At the WC level, ordered Ba0.75Sr0.25O (Amm2) (remark: doubtful: it includes the strain energy of another functional's geometry) shows a BaO–SrO mixing energy (P42/mnm endmembers as reference) of 8.717 meV atom⁻¹.